crystal; space group; case; functional; substitution energy [eV]
A15 Mo₃Al; -; Nb substitutional on Al (Nb_Al), site fraction 1/8; r²SCAN-L; 1.60
Ga2NP; Cm; Si substituting for Ga (site 1 of 6), 1 in 12; HSE06; 0.79